DFT results

Calculations on Sc<sub>3</sub>Pt<sub>2</sub>Sn<sub>3</sub> [P-62m, hexagonal] with DFT-r2SCAN yield a bare Drude plasma energy of 4.44 eV, a minimum unscreened ħω_p over polarizations of 3.49 eV, a lowest volume plasmon energy E<sub>p</sub> of 13.08 eV, a localised surface plasmon Q factor (−ε<sub>1</sub>/ε<sub>2</sub>) for 633 nm light of 0.01, an absorptance averaged over the solar spectrum in the opaque limit of 38 % and a visible light transmission (VLT) through a 10 nm film of 22 %.
Calculations on Li<sub>3</sub>Tl<sub>2</sub>RhO<sub>6</sub> [C2/m, monoclinic] with DFT-r2SCAN yield an effective mass of holes in the b direction of 2.0 m0, a hole effective mass along the a axis of 3.3 m0 and a m<sub>h</sub>* (⊥ ab plane) of 7.9 m0.